Computed values

We ran r²SCAN-L on a substitutional vanadium impurity at the Ti site in cubic Laves phase TiCr₂ (1/8 substitution) and found that its density of states N(E) averaged over approximately EF ± 0.4 eV is 0.663 states/eV per atom.
We ran DD-r²SCANH on the neutral Te self-interstitial (Teᵢ) in ordered Hg₀.₂₅Zn₀.₇₅Te [Pmm2] (simulation box of 32 atoms) and found that its calculated maximum gap around the Fermi energy is 1.517 eV and its calculated HOMO-LUMO energy gap ΔEHL is 1.517 eV.
When the (100) surface of Na₃GaI₄ [I4/mmm] (thickness t = 12.8 Å) is calculated with WC, the electron affinity (EA) is 2.26 eV.
When a substitutional In impurity at the Ga site (In_Ga) in TiRhPdGa [I4̄m2] (1/8 substitution) is calculated with r2SCAN, the lattice constant a is 4.002 angstrom, the lattice parameter c is 7.271 angstrom, the average distance from the dopant site to its 12 nearest neighbors is 2.798 angstrom and the atomic volume change ΔΩ/Ω0 is 1.276 %.
We ran WC on MoN [P3m1] and found that its density of states N(E) averaged over approximately EF ± 0.4 eV is 0.561 states/eV per atom.
We ran r2SCAN on Ga₂Al₂BN₅ [Imm2] and found that its lattice constant a is 3.000 angstrom, its b is 3.004 angstrom and its lattice parameter c is 21.76 angstrom.
When a substitutional Ga impurity at the Zn site (Ga_Zn) in ZnCN₂ [I4̄2d] (1/12 substitution) is calculated with r²SCAN+D4, the net spin magnetization integrated over the cell is 1 μ_B and the maximum site-projected spin moment is 0.189 μ_B.
We ran r2SCAN on a (110) film of MgAuSb (about 11 Å thick (on the ordered crystal's own axes), with Cd for the outermost Mg) and found that its density of states N(E) averaged over approximately EF ± 0.2 eV is 0.213 states/eV per atom.